Calculated properties

compound & space group & system & functional & remark & electron effective mass m* [m_e] & experiment \\
\hline
hexagonal lanthanum oxysulfide & P-3m1, #164 & (0001) biaxial strain, ε∥ = +4.5%, ε⊥ = 0 & PBEsol & - & 0.98 & - \\
3C-silicon carbide & F-43m, #216 & biaxial ε∥ = -0.5%, (001) plane & PBEsol & - & 0.29 & unstrained SiC (zincblende, F-43m): electron mass 0.31 m_e \\
zinc-blende boron phosphide & - & P = 10 GPa & PBEsol & - & 0.31 & BP (zincblende, F-43m) at ambient pressure: electron mass 0.67 m_e (300 K) \\
yttrium thiophosphate & I-4, #82 & - & r²SCAN & - & 1.36 & - \\
InAlN2 & R3m, #160 & biaxial ε∥ = -3%, (0001) plane & PBE & - & 0.14 & - \\
In2GaN3 & Immm, #71 & fixed Sc2GaN3 cell & PBEsol & - & 0.27 & - \\
zinc-blende aluminium phosphide & F-43m, #216 & - & r²SCAN & - & 0.32 & - \\
defect chalcopyrite mercury gallium telluride & I-4, #82 & - & LDA & - & 0.26 & - \\
CsBiSe2 & R-3m, #166 & fixed TlBiSe2 cell & PBEsol & - & 0.16 & - \\
Ga2AlP3 & I-4m2 & - & PBEsol & doubtful & 0.35 & - \\
KInTe2 & I4/mcm, #140 & fixed TlInTe2 cell & r2SCAN+rVV10 & - & 0.25 & - \\
GaAlP2 & P-4m2 & - & PBEsol & doubtful & 0.39 & - \\
K2Te & Fm-3m & +2% biaxial strain in the (001) plane, other dimensions held & PBE & - & 0.29 & - \\
Zn2STe & R3m, #160 & uniaxial strain ∥ [0001]: -1.5% & PBEsol & - & 0.12 & - \\
BeZnS2 & P-4m2, #115 & uniaxial strain ∥ [100]: +0.5% & PBEsol & - & 0.40 & - \\
LiNCO & R3m, #160 & - & r²SCAN & - & 0.69 & - \\
zinc-blende CdTe & F-43m & +1.5% uniaxial strain along [001] & PBE & - & 0.05 & unstrained CdTe (F-43m): electron mass 0.106 m_e \\
cubic potassium antimonide & Fm-3m, #225 & - & LDA & - & 0.13 & - \\
aluminum nitride & - & - & WC & - & 0.30 & - \\
aluminum arsenide & - & uniaxial strain ∥ [001]: +1% & r²SCAN & - & 0.32 & unstrained AlAs (zincblende, F-43m): electron mass 0.35 m_e (300 K) \\
GaAl2P2As & P3m1 & +2% biaxial strain in the (0001) plane & LDA & - & 0.13 & - \\
SbCuS2 & P3m1, #156 & - & r²SCAN & - & 0.19 & - \\
cubic boron nitride & - & biaxial ε∥ = -1%, (001) plane & RPBE & - & 0.39 & - \\
MgCdZnS3 & P3m1 & - & PBEsol & - & 0.18 & - \\